Calculated properties

DD-r2SCAN predicts that a germanium-for-aluminum substitution neighboring a germanium-for-aluminum substitution in alpha-aluminium oxide in R$\bar{3}$c, #167 (lowest-energy configuration for each charge state) (remark: the pair may not be bound; not checked against measurements) has a defect relaxation volume in charge state -2 at E$_F$ = E$_{VBM}$ of 24.4 Å3, a relaxation volume in charge state -2 with the Fermi level at the conduction band minimum of 8.3 Å3, a formation energy shift per percent of tensile biaxial (001) strain, q = -2, at E$_F$ = E$_V$ of -1046 meV/%, a dE_f/dε for uniaxial stress ∥ [100] (ε > 0 in tension, q = -2, E$_F$ = E$_{VBM}$, min. over orientations) of -397 meV/% and a max. dE_f/dε over orientations (uniaxial stress ∥ [100], tensile ε > 0, q = -2, E$_F$ = E$_{VBM}$) of -354 meV/%.
DD-r2SCAN predicts that As on Si's site next to vanadium (V, which isn't a vacancy) on Si's site in 4H-SiC in P63mc (in its lowest form at each charge) (remark: not checked against measurements) has a relaxation volume ΔV$_{rel}$ of the 0 charge state of 7.9 Å3, a slope of the defect formation energy versus biaxial strain in the (001) plane (tensile positive) for charge state 0 of -239 meV/%, a lowest slope of formation energy vs. tensile strain among defect orientations, uniaxial stress along [100], charge 0 of -96 meV/% and a maximum ∂E$_{form}$/∂ε over orientations, uniaxial tension along [100] with lateral relaxation, charge state 0 of -95 meV/%.